H-terminated Ge(100)-(2×1) (one H on each dimer atom) after adsorption of 12.5 O per nm², removal of one surface atom as GeO(g), cell area 1.28 nm²; rev-vdW-DF2//r2SCAN+rVV10 (remark: not checked against measurements; a rebuilt layer, which a real surface needn't reach; an upper bound); E_removal (easiest site found, any ligands from the surface) 3.94 eV
bare Cu(100) surface, band of the umbrella of CH3 bonded to Si (3 modes per cell) at the reacting site after the step SiMe3(NMe2) → SiMe3* + NMe2*, simulation cell of 1.0 nm²; rev-vdW-DF2 (remark: such values missed their lab check in r2SCAN+rVV10; the product may have lower forms); mean harmonic wavenumber weighted by IR intensity 1219 cm^-1
reaction AlH(CH3)2* → AlH(CH3)* + CH3* on Al-terminated RuAl(100) precovered with 2.5 Me-amd per nm², 1.61 nm² cell, Me-amd: N,N'-dimethylacetamidinate; r2SCAN+rVV10//rev-vdW-DF2 (remark: the same calculation in rev-vdW-DF2 missed its lab check on clean surfaces' barriers; the clean surface's cell may differ in width); ETS(covered) − ETS(clean), both relative to the gas phase 0.59 eV
tetragonal (P42/nmc) Hf0.5Zr0.5O2 with Al on 6.25% of the cation sites and H on 3.12% of the anion sites, stress-free, one quasi-random Hf15Zr15Al2O62H2 cell; r2SCAN+rVV10 (remark: the tetragonal cell is distorted, and is tetragonal only on average); effective CN of Al 4.0; average bond distance of Al to its bonded neighbors 1.810 Å; effective CN of Hf 6.3; average bond distance of Hf to its bonded neighbors 2.113 Å; effective CN of Zr 6.7; average bond distance of Zr to its bonded neighbors 2.145 Å